DFT results

compound	system	functional	remark	result
monoclinic hafnium oxide	Nb at the Hf position complexed with the O vacancy (Nb_Hf–V_O), on the O site with 3 Hf neighbours at a mean 2.08 Å, net spin 0 μB at charge +3 and 1 μB at charge +2	r2SCAN + one-dimensional multiphonon theory with HSE06 coupling	the pair isn't bound at some charges; from an extrapolated curve; other routes probably dominate; such values missed their lab check badly, and real capture can be far faster	electron capture cross section by direct multiphonon emission at 300 K for the defect in charge state +3 7.8e-18 cm²
4H-silicon carbide	Be at the Si position (Be_Si), on the hexagonal site of Si, net spin 1 μB at charge -1 and 0 μB at charge -2	HSE06 + one-dimensional multiphonon theory	the carrier changes its orbital on the way; such values missed their lab check badly, and real capture can be far faster	electron capture cross section by direct multiphonon emission at 300 K for the defect in charge state -1 5.6e-22 cm²; electron capture cross section by direct multiphonon emission at 150 K for the defect in charge state -1 5.7e-23 cm²; electron capture cross section by direct multiphonon emission at 450 K for the defect in charge state -1 3.6e-21 cm²; nonradiative electron capture coefficient at 300 K, direct multiphonon emission, for a center initially in charge state -1 1.1e-14 cm³/s; Eσ for electron capture near 300 K, initial charge state q = -1 0.11 eV
gallium nitride	Ag at the Ga position (Ag_Ga), net spin 3 μB at charge +1 and 2 μB at charge 0	DD-r2SCAN + one-dimensional multiphonon theory with HSE06 coupling	such values missed their lab check badly, and real capture can be far faster	direct multiphonon-emission cross section for valence-band hole capture at 300 K, q = 0 1.6e-16 cm²